Computed values

Formula; Symmetry; System; Theory; Partial charge on rhodium from Bader analysis [e]; Magnetic moment on the Rh atom [μB]; Trace of the relaxation volume tensor [Å³]; Shortest Rh-C interatomic distance [Å]
tantalum monocarbide (TaC); Fm-3m; Rh substitutional on Ta; DFT (r2SCAN); 0.57; 0; -0.6; 2.24